Computed values

Formula; System; Functional; Remark; Ga 1s BE shift (initial state only) vs. mean Ga BE of the defect-free film [eV]; Initial-state chemical shift of the Ga 1s XPS binding energy from the same atom's defect-free value [eV]
amorphous Ga2O3; "Ga atom (bonded to 5 O; 2.46 Å from the defect) at an O vacancy (charge +2; the missing O was bonded to 3 Ga; nearest metals Ga at 2.4 Å, Ga at 2.5 Å, Ga at 2.6 Å, Ga at 3.5 Å and Ga at 3.5 Å)"; r2SCAN meta-GGA; "not checked against measurements; a learned potential made the glass; includes a lasting rearrangement of the glass; without the cell's charged background, about 0.2 eV higher per unit of positive charge; with the core hole its sign may differ"; 0.19; -0.01